Calculated properties

Task: estimate the HSE06+D3 result for Zn₄TeSe₂S (I4̄).
Answer: mean atomic volume 22.6 Å3/atom